DFT results

Au3Ge2 (No. 2); r²SCAN; average net Bader charge per Au atom -0.32 e; average net Bader charge per Ge atom 0.48 e
LiNiPbSc (No. 216); r²SCAN; average net Bader charge per Li atom 0.83 e; average net Bader charge per Sc atom 1.40 e; average net Bader charge per Ni atom -1.05 e; average net Bader charge per Pb atom -1.18 e
Al5Ti (No. 65); r²SCAN; average net Bader charge per Ti atom 0.89 e; average net Bader charge per Al atom -0.18 e
FeIrPt2Rh4 (No. 10); r²SCAN; average net Bader charge per Fe atom 0.79 e; average net Bader charge per Rh atom -0.02 e; average net Bader charge per Ir atom -0.34 e; average net Bader charge per Pt atom -0.17 e
La2PPd6Sb (No. 59); r²SCAN; average net Bader charge per La atom 1.68 e; average net Bader charge per Pd atom -0.50 e; average net Bader charge per Sb atom -0.12 e; average net Bader charge per P atom -0.23 e
Ni6Si5Zr3 (No. 59); r²SCAN; average net Bader charge per Zr atom 1.68 e; average net Bader charge per Ni atom -0.60 e; average net Bader charge per Si atom -0.28 e
F3Tl2 (No. 12); r²SCAN; average net Bader charge per Tl atom 1.12 e; average net Bader charge per F atom -0.75 e
Li2Ni3O14P4 (No. 14); r2SCAN+U; average net Bader charge per Li atom 0.92 e; average net Bader charge per Ni atom 1.42 e; average net Bader charge per P atom 3.89 e; average net Bader charge per O atom -1.55 e
Al3Pd2 (No. 139); r²SCAN; average net Bader charge per Pd atom -2.12 e; average net Bader charge per Al atom 1.41 e
PtZn2Zr (No. 63); r²SCAN; average net Bader charge per Zr atom 1.67 e; average net Bader charge per Pt atom -1.62 e; average net Bader charge per Zn atom -0.02 e
Cs6Au2Br3Cl (C2/m); r2SCAN+rVV10; average net Bader charge per Cs atom 0.82 e; average net Bader charge per Au atom -0.78 e; average net Bader charge per Br atom -0.83 e; average net Bader charge per Cl atom -0.86 e
Se6Sn2Tl3Y (No. 12); r2SCAN+rVV10; average net Bader charge per Tl atom 0.54 e; average net Bader charge per Y atom 1.93 e; average net Bader charge per Sn atom 1.13 e; average net Bader charge per Se atom -0.97 e
Ga4Ir5Mn (No. 123); r²SCAN; average net Bader charge per Mn atom 0.97 e; average net Bader charge per Ir atom -0.90 e; average net Bader charge per Ga atom 0.89 e
InLa5Rh2 (No. 140); r²SCAN; average net Bader charge per La atom 1.08 e; average net Bader charge per Rh atom -1.78 e; average net Bader charge per In atom -1.84 e
Pb2MgNpO8 (Cmmm); r²SCAN; average net Bader charge per Pb atom 2.19 e; average net Bader charge per Mg atom 1.78 e; average net Bader charge per Np atom 2.85 e; average net Bader charge per O atom -1.13 e
MgTa5Ru6 (Immm); r²SCAN; average net Bader charge per Mg atom 1.60 e; average net Bader charge per Ta atom 1.22 e; average net Bader charge per Ru atom -1.28 e